DFT results

r²SCAN predicts that Y3Au2 in P4/mbm, No. 127 has an ε′(633 nm) of -9.8 and an imaginary relative permittivity (2nk) at 633 nm of 14.
r2SCAN+rVV10 gives ordered ZrTe0.5S1.5 in C2/m, No. 12 a Zr–S nearest-neighbor distance of 2.53 angstrom and a Zr–Te nearest-neighbor distance of 2.91 angstrom.